Computed values

Task: estimate the r2SCAN-D4//ωB97X-D3(BJ) result for gas-phase MoO2Cl(OH) fragmentation yielding MoO2Cl and OH (remark: not checked against measurements).
Answer: bond cleavage energy at 0 K 4.66 eV

Task: estimate the B2GP-PLYP-D3(BJ)//ωB97X-D3(BJ) result for the gas-phase dissociation MoBr4 → MoBr3 + Br (remark: not checked against measurements).
Answer: bond cleavage energy at 0 K 3.06 eV